First-principles data

formula & theory & remark & reaction energy relative to isolated adsorbed species, without coadsorbate interactions [eV] \\
\hline
CH$_{3}$C(a) → CH$_{3}$(a) + C(a) on the iridium (100) surface & r2SCAN+rVV10//rev-vdW-DF2 & not checked against measurements & 0.27 \\